DFT results

At the rSCAN level, orthorhombic NbTa2ZrN4 [Cmmm] (external pressure of 1.5 GPa) shows a D(E) averaged from about 0.2 eV below to about 0.2 eV above EF of 0.370 states/eV per atom.
According to GFN1-xTB (tight binding), orthorhombic AlGa2As3 [Imm2] (under uniaxial strain of +1.6% in the [010] direction) has a lowest Γ-point phonon frequency excluding acoustic modes (imaginary reported as negative) of 61.81 cm^-1.